formula & space group & system & functional & remark & γ_surf [J/m^2] \\
\hline
(110) tetragonal Mg₄MnPd₅ surface & P4/mmm & film thickness 4.3 Å & hybrid DFT (HSE06) & not the ground state; doubtful: it includes the strain energy of another functional's geometry & 1.2 \\